Calculated properties

## hydroxylated anatase-phase TiO2 (001), terminal OH site density 4.7 per nm², reaction OH* + H2S → SH* + H2O (surface group's replacement), A = 1.28 nm² per surface cell
r2SCAN+rVV10 results
zero-point correction to the activation barrier (from the adsorbed state): -0.05 eV
zero-point correction to the transition-state energy (relative to the separated reactants): 0.02 eV
zero-point correction to the adsorption energy before reaction: 0.07 eV
zero-point correction to the reaction energy (from the separated reactants to the separated products): 0.05 eV

## β-Si3N4(0001) with 6.0 NH2 and 6.0 NH per nm², reaction N-H* + V(NMe2)4 → N-V(NMe2)3* + HNMe2 (first ligand exchange), 1.50 nm² cell
r2SCAN+rVV10 results
zero-point correction to the activation barrier (from the adsorbed state): -0.09 eV
zero-point correction to the transition-state energy (relative to the separated reactants): -0.08 eV
zero-point correction to the adsorption energy before reaction: 0.01 eV
zero-point correction to the reaction energy (from the separated reactants to the separated products): -0.01 eV